Zn5TeSe4 [I-4m2] by r2SCAN -> lattice contribution to the thermal conductivity along a at 300 K (Boltzmann transport, r2SCAN functional) 12.89 W/m·K, lattice thermal conductivity along the b axis at 300 K (BTE, r2SCAN) 12.89 W/m·K, c-axis lattice thermal conductivity at 300 K from the Boltzmann transport equation with r2SCAN 8.62 W/m·K, cutoff MFP giving half of the total lattice thermal conductivity at 300 K by the BTE with the r2SCAN meta-GGA 112.0 nm, κ_L (avg., isotopically pure, 300 K, r2SCAN-BTE) 11.96 W/m·K, proportion of heat-carrying phonon scattering due to four-phonon interactions in an r2SCAN BTE calculation at 300 K 15.9 %
β-Ag3VO4 by r2SCAN+rVV10 -> mass per unit volume 6.11 g/cm³, energy relative to competing phases 46 meV atom⁻¹, atomisation energy per atom 4.44 eV/atom
trigonal BaCa2MgSi2O8 [P-3] by HSE06 -> calculated lowest direct bandgap 7.13 eV
CaGa4 [I4/mmm] by r2SCAN -> magnetic moment per atom 0.00 μB/atom
rhombohedral Rh2(SO4)3 [R-3] by HSE06 -> calculated lowest direct bandgap 3.67 eV, mass per unit volume 3.87 g/cm³, energy relative to competing phases -125 meV atom⁻¹; vs measured: density = 3.94 g/cm³
AgAlO2 [P63/mmc] by Boltzmann equation in r2SCAN -> wave-like tunneling fraction of the lattice thermal conductivity at 300 K from the Boltzmann transport equation with r2SCAN 0.49 %, max-to-min anisotropy ratio of the phonon thermal conductivity at 300 K from r²SCAN BTE calculations 1.14, smallest principal value of the lattice thermal conductivity tensor at 300 K from the Boltzmann transport equation with r²SCAN 39.30 W/m·K, average phonon broadening relative to mode frequency at 300 K from the BTE with the r2SCAN functional 0.85 %, κ_l,avg at T = 300 K (r²SCAN) 42.9 W/m·K
half-Heusler TmPtSb by optB86b-vdW -> formation energy from the elements -1.20 eV/atom
hexagonal BaAl2O4 [P63] by r2SCANh -> optical permittivity ε_opt 2.79, lowest zone-centre optical mode frequency 43 cm^-1, highest phonon frequency at Γ with the non-analytical term correction 955 cm^-1
tetragonal lithium nickel oxide LiNi4O5 [I4/m] by r2SCAN, for the best-conducting or the mean polarisation -> ħω_p of the lowest plasmon (most conductive polarisation or polarisation average) 1.77 eV
tetragonal molybdenum germanide Mo5Ge3 [I4/mcm] by r2SCAN, for the best-conducting or the mean polarisation (remark: above a zero of ε1 at 0.80 eV that is too damped to count) -> ħω_p of the lowest plasmon (most conductive polarisation or polarisation average) 22.11 eV
tetragonal HgBeSi2N4 [I-4] by HSE06 -> calculated E_g 3.25 eV
orthorhombic calcium zirconium oxide Ca2ZrO4 [Pbca], temperature: 300 by r2SCAN -> LTC in the direction of easiest heat flow at 300 K from the phonon Boltzmann equation at the r2SCAN level 5.21 W/m·K, κ_L (avg., isotopically pure, 300 K, r2SCAN-BTE) 4.81 W/m·K, proportion of heat-carrying phonon scattering due to four-phonon interactions in an r2SCAN BTE calculation at 300 K 8.1 %, cutoff MFP giving half of the total lattice thermal conductivity at 300 K by the BTE with the r2SCAN meta-GGA 24.6 nm, lattice contribution to the thermal conductivity along a at 300 K (Boltzmann transport, r2SCAN functional) 5.21 W/m·K, lattice thermal conductivity along the b axis at 300 K (BTE, r2SCAN) 4.51 W/m·K